At the r2SCAN level, RbSi<sub>3</sub>BO<sub>8</sub> (space group C2) shows an electron effective mass m* of 0.51 m_0. According to r2SCAN+rVV10, BiXeF<sub>9</sub> (space group P-1) has a hole mass m<sub>h</sub> at 3° off the b-axis of 7.5 m_0.